First-principles data

amorphous InGaZnO4 quenched at 3 K/ps, O atom (bonded to 1 In, 1 Ga and 2 Zn; to 1 In and 3 Zn without the defect; 2.91 Å from the defect) at an O vacancy with one H 2.1 Å away (charge -1; as H on metal; the missing O was bonded to 2 In, 1 Ga and 1 Zn; the metals nearest to the vacant site are In at 1.3 Å, In at 2.1 Å, Ga at 2.3 Å, Zn at 2.7 Å and Ga at 3.4 Å)
functional: r²SCAN
remark: such values missed their lab check; a learned potential made the glass; metals trap two of the electrons, and in HSE06 such forms are almost never as stable as charge +1
¹⁷O quadrupole coupling constant (C_Q): 2.50 MHz
quadrupolar asymmetry: 0.77

Ti-doped Σ7 (111) twist grain boundary in fcc Cu, on Cu sites, solute coverage 2.58 atoms/nm²
functional: r²SCAN
remark: the solute changed the boundary's structure
nearest-neighbour Ti–Cu spacing (minimum): 2.49 Å
Bader-analysis charge state of the titanium solute (negative = electrons gained): 1.38 e
grain boundary expansion relative to the clean boundary, measured along the boundary normal: 0.06 Å

reaction Ru(dmpd)2* → Ru(dmpd)* + dmpd* on Ru(0001) precovered with 5.0 H per nm², 1.59 nm² cell, dmpd: 2,4-dimethylpentadienyl
functional: r2SCAN+rVV10//rev-vdW-DF2
remark: the same calculation in rev-vdW-DF2 missed its lab check on clean surfaces' barriers; the barrier may be far too high, as the path may not begin at the reactant's lowest pose; the search may have missed a lower arrangement of the layer; the clean surface's value is doubtful; the clean surface was searched harder than the layer; DFT didn't follow the whole path; the saddle is mainly another motion than the bond's breaking; it binds differently on the clean surface
coverage-induced shift of the transition-state energy from its clean-surface value, both relative to the gas phase: 0.78 eV

elementary step H2* → 2 H* on the Al/Co-terminated (110) surface of CoAl bearing 7.7 preadsorbed CH3 per nm², surface cell area 0.91 nm²
functional: r2SCAN+rVV10//rev-vdW-DF2
remark: the same calculation in rev-vdW-DF2 missed its lab check on clean surfaces' barriers; the slab's lower magnetic state isn't used
reverse activation barrier from the separately adsorbed products: 2.32 eV
transition-state energy relative to the gas-phase reactant: 1.08 eV

gaseous CrCp(CO)(NO)⁻, doublet, anion of: carbonyl(cyclopentadienyl)(nitrosyl)chromium
functional: ωB97X-D3(BJ)
Cr Hirshfeld charge: 0.27 e
total Hirshfeld charge of the cyclopentadienyl group: -0.41 e
Hirshfeld charge on the CO ligand: -0.36 e
summed Hirshfeld atomic charges of the NO ligand: -0.49 e
Hirshfeld atomic spin population of chromium: 1.99
Hirshfeld spin density on the cyclopentadienyl ligand: 0.10

gaseous CuCp(py), name: (cyclopentadienyl)(pyridine)copper
functional: binary-encounter-Bethe (BEB) theory on G0W0 levels//ωB97X-D3(BJ)
remark: not checked against measurements
total electron impact ionisation cross-section at 50 eV: 27.9 Å²
total electron impact ionisation cross-section at 70 eV: 29.9 Å²
total electron impact ionisation cross-section at 100 eV: 29.7 Å²
total electron impact ionisation cross-section at 200 eV: 24.6 Å²
total electron impact ionisation cross-section at 500 eV: 15.3 Å²
total electron impact ionisation cross-section at 1000 eV: 9.50 Å²

aqueous [VO(C2H4NO2)(H2O)3]⁺, distorted octahedral, doublet, ligand bound by 1 amine N and 1 carboxyl O; ligand, in any protonation state: glycinate
functional: ωB97M-V/SMD//B3LYP-D4 with no outer waters
V–O(carboxy) WBI: 0.49
V–N(amine) Wiberg bond index: 0.41
V–oxo Wiberg bond index: 2.10
lowest V–OH2 Wiberg bond index: 0.15
largest V–water Wiberg bond order: 0.30

interstitial O in amorphous Ga-Zn oxide (Ga:Zn = 1:2), at a site where it rests at charge 0 as a peroxide ion, with O bonded to Zn at 1.96 Å, Ga at 1.98 Å, and O bonded to Ga at 1.89 Å, Zn at 2.08 Å, Fermi level at the conduction band minimum, against ½O2
functional: r²SCAN
remark: a learned potential made the glass; not checked against measurements, and a related check on crystals missed; one site in one model
formation energy of the defect in the -2 charge state: -1.85 eV

superlattice built from repeated rutile TiO2/SnO2 (101) bilayers, repeated bilayer of 3 and 1 cation planes, free of stress, monoclinic space group Pc
functional: r2SCAN+rVV10
remark: not checked against measurements; the rutile cell can't hold a distortion that may lower it
mean titanium–ligand distance: 1.954 Å
shortest bond distance involving titanium: 1.887 Å
Ti effective coordination number: 5.8
maximum displacement d_max of Ti from its ideal site: 0.16 Å
mean tin–ligand distance: 2.045 Å
shortest bond distance involving tin: 2.020 Å

Al substituting for In, with F added, near the a-HfO2/a-In2O3 interface, 0.3 Å deep in a-In2O3, measured from interface 1
functional: r²SCAN
remark: one site in one model; one charge is only metastable; the glass itself may hold the carrier; the passivant doesn't stay bonded at the defect; includes a wider rearrangement of the stack; involves a charge at which the stack's own anions bond to each other; its depth differs with its charge; the same calculation in HSE06 missed its lab check
E(+1/0) − E_V, with E_V of amorphous In2O3: -0.21 eV

aqueous equilibrium [Ag(SO4)(H2O)3]⁻ ⇌ [Ag(SO4)(OH)]²⁻ + 2 H2O + H⁺, ligand, in any protonation state: sulfate
functional: r2SCAN-D4/SMD//B3LYP-D4 with 12 explicit outer waters
remark: the same calculation in ωB97M-V/SMD missed its lab check; the method's mean absolute error on like measurements is 2.6 log units
acid dissociation constant (pKa) at 25 °C: 5.7

alpha-cristobalite SiO2 (101) surface carrying 4.9 × 10¹⁴ single silanols/cm², band of the antisymmetric Si-O stretch of O bonded to two Si (one mode per cell) at the reacting site before the step O-SiMe3* + SiH2Cl2 → O-SiH2Cl* + SiMe3Cl (earlier: SiMe3(NMe2) binds at O-H and loses NMe2 as HNMe2), cell area 1.6 nm²
functional: r2SCAN+rVV10
avg. bond length (stretching bonds): 1.626 Å
k_∥ (Cartesian, interatomic, along the bond): 25.6 eV/Å²

elementary step cyclo[C(CH2CH3)(SiH2)CHCHCHCH]* → C5H4Et* + SiH2* on the CoSi2(110) surface terminated by both cobalt and silicon
functional: r2SCAN+rVV10//rev-vdW-DF2
remark: the same calculation in rev-vdW-DF2 missed its lab check
forward activation barrier from the adsorbed reactant: 0.83 eV

gas-phase dissociative ionization e⁻ + Pt(CO)2(NMe3) → Pt(CO)(NMe3)⁺ + CO + 2 e⁻
functional: ωB97M-V//ωB97X-D3(BJ)
remark: not checked against measurements; far from the other functionals
thermochemical threshold E_th(0 K): 7.95 eV

interstitial oxygen near the interface between amorphous HfO2 and the underlying amorphous SiO2, depth of 4.0 Å in amorphous SiO2 from interface 1, 2 O neighbor(s) in charge state +2, 3 Hf neighbor(s) in charge state -2
functional: HSE06
remark: one site in one model; the defect moves or rebonds away from this site; its depth differs with its charge; this method missed its lab check
E(+1/0) − E_V, with E_V of amorphous HfO2: 1.12 eV
trap level (+1/0) below E_C of a-HfO2: 4.44 eV
E(+1/0) − E_V, with E_V of amorphous SiO2: 1.90 eV
trap level (+1/0) below E_C of a-SiO2: 5.57 eV

cubic Y2O3, Cu-on-Y substitution (Cu_Y), charge -2, on the Y site with 6 O at 2.25 to 2.33 Å, atom: O with 1 Cu at 1.90 Å and 3 Y at 2.24 to 2.33 Å, 1.9 Å from the defect
functional: HSE06 ΔSCF on r2SCAN geometries
remark: such values missed their lab check
O 1s binding energy shift with respect to the pristine bulk: -0.45 eV

monoclinic (P21/c) Hf0.5Zr0.5O2 with Sc on 6.25% of the cation sites and H on 3.12% of the anion sites, stress-free, one quasi-random Hf15Zr15Sc2O62H2 cell
functional: LDA
remark: not checked against measurements
relative energy (polar Pca2_1 phase = 0): -48.2 meV per formula unit

reactant complex of the gas-phase ligand exchange Ru(EtCp)(dmpd) + AlCl3 → Ru(EtCp)Cl + Al(dmpd)Cl2, singlet; dmpd: 2,4-dimethylpentadienyl
functional: ωB97X-D3(BJ)
ruthenium–carbon distance for the bond that the reaction cleaves: 2.15 Å
MBO of the Ru–C bond that breaks in the reaction: 2.91
aluminum–chlorine distance for the bond that the reaction cleaves: 2.16 Å
MBO of the Al–Cl bond that breaks in the reaction: 1.03
Ru-Cl internuclear distance for the bond formed in going from reactants to products: 3.79 Å
Mayer bond order of the new Ru–Cl bond made by the reaction: 0.03

monoclinic ZrO2 (P21/c), Ti–vacancy complex (Ti_Zr–V_O), charge -1, spin 1/2, on the O site with 3 Zr at a mean 2.09 Å, about C1 symmetry, nucleus: Ti with 6 O at 2.04 to 2.40 Å, part of the defect and with the most spin
functional: DD-PBE0 on HSE06 geometries
remark: not checked against measurements
quadrupole coupling constant eQV_zz/h for titanium-47: -28.7 MHz

half-monolayer (2×1) phase of O in triply coordinated sites on Mo(110), O atom (in ClMoO2; bonded to Mo, and to Mo of the surface) of the adsorbed product of the step MoO2Cl2 → MoO2Cl* + Cl*, surface coverage 0.89 nm⁻²
functional: PBEsol ΔSCF on r2SCAN+rVV10 geometries
remark: its lab check passed, but had no case like this; the product may have lower forms
O 1s core-level binding energy (CLBE, Fermi-level reference, aligned to one measured peak): 530.35 eV

Ga diffusion in fcc Rh (bulk)
functional: RPBE
remark: the same calculation in r2SCAN missed its lab check
energy of substitutional Ga above the most favourable Ga configuration there: 0.00 eV
energy of the Ga–vacancy complex on Rh sites above the most stable Ga configuration there: 1.60 eV

InP, In antisite on the P site (In_P), charge +3, spin 1/2, about Cs symmetry, nucleus: In with 4 P at 2.54 to 2.58 Å, 6.51 Å from the atom with the most spin, mean of 2 alike
functional: HSE06
remark: this charge is never the stable one
integrated spin magnetization in the atom's Voronoi volume: 0.004 electrons
s contribution to the site's PAW-sphere spin magnetisation: 0.001 electrons
net p-electron spin within the atom's projector augmented-wave sphere: 0.003 electrons
integrated d spin density inside the atomic PAW sphere: 0.002 electrons

interstitial H near the interface of SiO2 on relaxed Si0.25Ge0.75(001), 8.6 Å from interface 1 on the Si0.25Ge0.75 side, q = +1: bonded to 1 Ge and 1 Si, q = -1: bonded to 1 Si
functional: HSE06
remark: one site in one model; a metastable level; this method missed its lab check
ε_vert(+1→0) − E_VBM(Si0.25Ge0.75): 0.67 eV
lattice relaxation energy following the vertical +1 → 0 transition: 0.07 eV
ε_vert(0→+1) − E_VBM(Si0.25Ge0.75): 0.52 eV
lattice relaxation energy following the vertical 0 → +1 transition: 0.08 eV
ΔQ (+1/0): 1.6 amu^½ Å

bare Ge(100), with buckled dimers (p(2×2)), P atom (bonded to 3 H, and to Ge of the surface) of intact adsorbed PH3, coverage 0.78 per nm²
functional: r2SCAN on r2SCAN+rVV10 geometries
ground-state Bader charge of P: 1.48 e
Bader charge on P in the core-hole state, including the charge of the hole: 0.20 e
ΔN_Bader of the adsorbate (core-hole state minus ground state, overestimates charge transfer): 0.54